PBEsol+DMFT gives V4ZnGeC2 (No. 187) a largest paramagnetic-state d-shell local moment at long times of 0.163 μB, a largest equal-time local magnetic moment of any d shell of 1.818 μB and a quasi-particle mass in units of the bare band mass of 1.219. PBEsol+DMFT gives the La-Ni-Al compound La2Ni2Al (No. 71) a largest paramagnetic-state d-shell local moment at long times of 0.066 μB, a largest equal-time local magnetic moment of any d shell of 1.009 μB and a quasi-particle mass in units of the bare band mass of 1.163. PBEsol+DMFT gives the Ni-Cu-In compound NiCuIn4 (No. 123) a largest paramagnetic-state d-shell local moment at long times of 0.044 μB, a largest equal-time local magnetic moment of any d shell of 0.947 μB and a quasi-particle mass in units of the bare band mass of 1.073. PBEsol+DMFT predicts that sodium rhodium telluride (NaRhTe2) (No. 164) has a largest paramagnetic-state d-shell local moment at long times of 0.000 μB and a largest equal-time local magnetic moment of any d shell of 1.131 μB. PBEsol+DMFT predicts that Sr2Mn2SnGe (Imma) (remark: not the ground state) has a largest paramagnetic-state d-shell local moment at long times of 3.427 μB and a largest equal-time local magnetic moment of any d shell of 3.583 μB. PBEsol+DMFT gives the Mo-Mn-Al compound MoMn2Al (No. 225) a largest paramagnetic-state d-shell local moment at long times of 1.343 μB, a largest equal-time local magnetic moment of any d shell of 2.436 μB and a quasi-particle mass in units of the bare band mass of 2.580. PBEsol+DMFT predicts that ordered Ba0.5Sr0.5NbO3 (No. 225) has a largest paramagnetic-state d-shell local moment at long times of 0.178 μB, a largest equal-time local magnetic moment of any d shell of 1.490 μB and a quasi-particle mass in units of the bare band mass of 1.227. PBEsol+DMFT predicts that the W-Rh compound WRh4 (No. 139) has a largest paramagnetic-state d-shell local moment at long times of 0.158 μB, a largest equal-time local magnetic moment of any d shell of 1.311 μB and a quasi-particle mass in units of the bare band mass of 1.194. PBEsol+DMFT gives scandium cobalt carbide (ScCoC2) (No. 129) a largest paramagnetic-state d-shell local moment at long times of 0.080 μB, a largest equal-time local magnetic moment of any d shell of 1.415 μB and a quasi-particle mass in units of the bare band mass of 1.188. PBEsol+DMFT gives the Nb-Al compound NbAl3 (No. 123) a largest paramagnetic-state d-shell local moment at long times of 0.087 μB, a largest equal-time local magnetic moment of any d shell of 1.720 μB and a quasi-particle mass in units of the bare band mass of 1.049. PBEsol+DMFT predicts that SbRh3 (No. 221) has a largest paramagnetic-state d-shell local moment at long times of 0.060 μB, a largest equal-time local magnetic moment of any d shell of 1.225 μB and a quasi-particle mass in units of the bare band mass of 1.164. PBEsol+DMFT predicts that CoSi2N2S2 (No. 12) (at a pressure of 2 GPa) has a largest paramagnetic-state d-shell local moment at long times of 1.088 μB and a largest equal-time local magnetic moment of any d shell of 1.427 μB. PBEsol+DMFT predicts that Sr2Cr3As2O2 (No. 119) (at a pressure of 8 GPa) has a largest paramagnetic-state d-shell local moment at long times of 3.435 μB and a largest equal-time local magnetic moment of any d shell of 3.666 μB. PBEsol+DMFT gives strontium palladium platinum oxide (Sr2PdPtO6) (No. 149) a largest paramagnetic-state d-shell local moment at long times of 0.017 μB and a largest equal-time local magnetic moment of any d shell of 1.109 μB. PBEsol+DMFT predicts that the Hf-Mn-Ir compound Hf2MnIr (No. 139) has a largest paramagnetic-state d-shell local moment at long times of 0.126 μB, a largest equal-time local magnetic moment of any d shell of 1.739 μB and a quasi-particle mass in units of the bare band mass of 1.176. PBEsol+DMFT predicts that zinc vanadium oxide (ZnV2O6) (No. 5) (biaxially strained by -0.75% in the (100) plane) has a largest paramagnetic-state d-shell local moment at long times of 0.053 μB and a largest equal-time local magnetic moment of any d shell of 1.467 μB.